Calculated properties

- AlH2⁻ formation by dissociative electron capture in gaseous AlH2(vinyl) with loss of a C2H3 radical: PBE0-D3(BJ)//ωB97X-D3(BJ) (remark: not checked against measurements) thermodynamic threshold energy at 0 K 2.72 eV
- dipolar dissociation (DD) channel e⁻ + VO(NH2) → O⁻ + [V(NH2)]⁺ + e⁻ (gas phase): r2SCAN-D4//ωB97X-D3(BJ) (remark: not checked against measurements) thermodynamic threshold energy at 0 K 11.54 eV
- electron-attachment-induced fragmentation of vapor-phase NbI4 into NbI3⁻ and neutral I: CCSD(T)//ωB97X-D3(BJ) (remark: not checked against measurements; a large triples correction) thermodynamic threshold energy at 0 K 0.27 eV
- gas-phase dissociative ionization e⁻ + InCl3(NHMe2) → InCl3 + HNMe2⁺ + 2 e⁻: r2SCAN-D4//ωB97X-D3(BJ) (remark: not checked against measurements) thermodynamic threshold energy at 0 K 9.45 eV
- electron-impact production of O⁺ from gaseous CuO with neutral Cu and 2 free electrons in the final state: CCSD(T)//ωB97X-D3(BJ) (remark: not checked against measurements) thermodynamic threshold energy at 0 K 16.34 eV
- gas-phase dissociative ionization e⁻ + SnCl3(OtBu) → SnCl3⁺ + OtBu + 2 e⁻: PBE0-D3(BJ)//ωB97X-D3(BJ) (remark: not checked against measurements) thermodynamic threshold energy at 0 K 11.69 eV
- gas-phase electron-impact dissociative ionization e + CoF2Cl → CoF2⁺ + Cl + 2e: r2SCAN-D4//ωB97X-D3(BJ) (remark: not checked against measurements) thermodynamic threshold energy at 0 K 13.25 eV
- gas-phase electron-impact dissociative ionization e + MoCl(CO)2 → MoCl(CO)⁺ + CO + 2e: B2GP-PLYP-D3(BJ)//ωB97X-D3(BJ) (remark: not checked against measurements; a ground state's spin is unsure) thermodynamic threshold energy at 0 K 9.42 eV
- gas-phase electron-impact dissociative ionization e + Al(SiH3)Cl → AlCl⁺ + SiH3 + 2e: CCSD(T)//ωB97X-D3(BJ) (remark: not checked against measurements) thermodynamic threshold energy at 0 K 10.23 eV
- gas-phase dissociative ionization e⁻ + Ni(CO)2(py) → Ni(CO)2 + pyridine⁺ + 2 e⁻, py: pyridine: PBE0-D3(BJ)//ωB97X-D3(BJ) (remark: not checked against measurements) thermodynamic threshold energy at 0 K 10.02 eV
- dipolar dissociation (DD) channel e⁻ + C5F10O → F⁻ + [(CF3)2CFC(O)CF2]⁺ + e⁻ (gas phase), parent molecule: perfluoro(3-methyl-2-butanone): PBE0-D3(BJ)//ωB97X-D3(BJ) (remark: not checked against measurements) thermodynamic threshold energy at 0 K 10.76 eV
- H⁺ fragment ion production via e⁻ + YH2(OH) → YH(OH) + H⁺ + 2e⁻ in the gas phase: CCSD(T)//ωB97X-D3(BJ) (remark: not checked against measurements) thermodynamic threshold energy at 0 K 16.63 eV
- the gas-phase dissociative electron attachment e⁻ + MoCp2Me → MoCpMe⁻ + Cp: r2SCAN-D4//ωB97X-D3(BJ) (remark: not checked against measurements) thermodynamic threshold energy at 0 K 3.56 eV
- the gas-phase dissociative ionization e⁻ + TiOCl2 → TiCl2 + O⁺ + 2 e⁻: PBE0-D3(BJ)//ωB97X-D3(BJ) (remark: not checked against measurements) thermodynamic threshold energy at 0 K 20.14 eV
- F⁺ fragment ion production via e⁻ + MoSF3 → MoSF2 + F⁺ + 2e⁻ in the gas phase: ωB97M-V//ωB97X-D3(BJ) (remark: not checked against measurements) thermodynamic threshold energy at 0 K 22.00 eV
- dipolar dissociation (DD) channel e⁻ + V(O)H → H⁻ + [VO]⁺ + e⁻ (gas phase): CCSD(T)//ωB97X-D3(BJ) (remark: not checked against measurements; some of this molecule's thresholds have a large triples correction) thermodynamic threshold energy at 0 K 9.07 eV